Crystal, Space group, Case, Functional, Remark, Result
beta-Ga2O3, C2/m, "Be dopant on a Ga site adjacent to a Fe dopant on a Ga site, charge -1, spin 5/2, on the Ga site with 4 O at a mean 1.84 Å and the Ga site with 6 O at a mean 2.00 Å, about C1 symmetry, nucleus: O with 2 Ga at 1.84 to 1.94 Å and 1 Fe at 1.94 Å, 1.94 Å from the atom with the most spin", PBEsol on HSE06 geometries, -, isotropic ¹⁷O hyperfine constant A_iso -12.4 MHz; anisotropic part b of the ¹⁷O hyperfine interaction (A∥ = a_iso + 2b) -2.20 MHz; eQV_zz/h at the ¹⁷O nucleus 3.75 MHz; site spin magnetisation (Voronoi-cell integration) 0.183 electrons
amorphous InGaZnO_x (In/Ga/Zn molar ratio 2/3/1), -, "O atom (bonded to 1 In and 2 Ga at 1.84 to 2.07 Å), undefected host, quenched structure no. 7", r2SCAN, such values missed their lab check; a learned potential made the glass, ¹⁷O quadrupole coupling C_Q (eQV_zz/h) 5.73 MHz; electric-field-gradient (EFG) asymmetry η 0.34
reaction Si(CH3)(N(C(CH3)(NCH3))(CH3))* → SiN(C(CH3)(NCH3))(CH3)* + CH3* on Ni(111), -, -, harmonic transition-state theory on r²SCAN+rVV10//rev-vdW-DF2, the same calculation in rev-vdW-DF2 missed its lab check on barriers, log10 of the forward rate coefficient in s⁻¹ at 200 °C -0.5; log10 of the forward rate coefficient in s⁻¹ at 300 °C 1.9; log10 of the forward rate coefficient in s⁻¹ at 400 °C 3.5; base-10 logarithm of the per-site reverse rate constant in s⁻¹ at 300 °C and unit coverages 5.2
amorphous InGaZnO4, -, "O atom (bonded to 2 In and 2 Ga; 3.56 Å from the defect) at an O vacancy holding one H (charge -1; as H on metal; the missing O was bonded to 3 In and 1 Zn; nearest metals In at 2.1 Å, In at 2.1 Å, In at 2.4 Å, Zn at 2.4 Å and Zn at 3.0 Å)", r2SCAN, "not checked against measurements; a learned potential made the glass; it may ionize in a larger cell; metals trap two of the electrons, and in HSE06 such forms are almost never as stable as charge +1; without the cell's charged background, about 0.2 eV higher per unit of positive charge; with the core hole its sign may differ", initial-state O 1s core-level shift (CLS) from the mean O binding energy in the defect-free film 0.03 eV; defect-induced initial-state shift in the O 1s binding energy of the same atom -0.09 eV